Calculated properties

formula	symmetry	method	calculated energy band gap [eV]
Ca12RhV7O32	P1	HSE	2.8